A (10-11) surface slab of In4PdPt2 (roughly 7 angstroms thick, using the ordered phase's crystallographic axes) was studied in DFT-HSE06 (remark: doubtful), where its average DOS within approximately ±0.2 eV of the Fermi level equals 0.366 states/eV per atom. Within DFT-PBEsol, the neutral F interstitial in Pb8S3Se3Te2 (#6) (32-atom cell, μ_i = μ_i(pure element)) is found to have a formation energy E_f of -1.94 eV. The (010) surface plane of Co6FeGa5 (#65) (18.1 Å thick film) was studied in DFT-HSE06, where its theoretical bandgap energy equals 0.00 eV. Within rVV10, a nanosheet of Bi2S3Sb4Te6 (#8) (thickness 1 layer) is found to have an energy of cleavage of 0.40 J/m². Mg7NiO8 (#123) was studied in vdW-DF-cx (remark: doubtful: the moment doesn't fit the electron count, so bands are partly filled on this k-mesh), where its largest atomic spin magnetic moment equals 1.177 μB. Within GAM, a neutral Se-on-Mo antisite (site 3 of 4) in ordered MoSe1.25Te0.75 (#6) (24-atom cell, μ_i = μ_i(pure element)) (remark: doubtful: it includes the strain energy of another functional's geometry) is found to have a formation energy E_f of 3.54 eV. A B-on-C substitution (2-fold site) in C2CsN5 (#15) (1 out of 8) was studied in DFT-r2SCAN, where its lattice constant a equals 8.462 angstrom, its lattice constant b equals 11.15 angstrom, its unit-cell edge length c equals 6.902 angstrom, its average nearest-neighbor distance at the doped site equals 1.308 angstrom and its ΔV_atom/V_atom equals 0.583 %. Within r2SCAN+D3(BJ)-ATM, the (100) surface plane of AlNOZn (#29) (8.2 Å thick film) is found to have an EA of 3.47 eV. Within HSEsol, a Nb-on-Zr substitution in CuNiSi2Zr (#119) (1 out of 5) is found to have an average DOS within approximately ±0.4 eV of the Fermi level of 0.213 states/eV per atom. A neutral Sc vacancy (8-fold site) in Sc4BiSe2 (P21/m) (28-atom cell, from the pure elements) was studied in DFT-r2SCAN, where its formation energy E_f equals 1.39 eV. Within DFT-HSE06, the (110) surface plane of TiW3 (#225) (11.1 Å thick film) is found to have an average DOS within approximately ±0.2 eV of the Fermi level of 0.696 states/eV per atom. Within PBEsol+DMFT, CoHf6Pt (#200) is found to have a largest local d moment surviving at long times in the paramagnet of 0.267 μB, a largest instantaneous d-shell moment m_inst of 1.540 μB and a quasiparticle mass enhancement of 1.083. Within DFT-r2SCAN, the (101) surface plane of CaIrTa (#129) (15.0 Å thick film) is found to have an average DOS within approximately ±0.2 eV of the Fermi level of 0.788 states/eV per atom. Within rMGGAC, RbCsAu4As2 (F222) (remark: doubtful) is found to have a real refractive index (589 nm) of 3.485. Within DFT-r2SCAN, Cu4FeGa6Mn (#139) is found to have a total magnetic moment per atom of 0.42 μB/atom. Within DFT-HSE06, the (10-10) surface plane of Fe5Sn (#164) (7.1 Å thick film) is found to have an E_vac − E_F of 3.67 eV.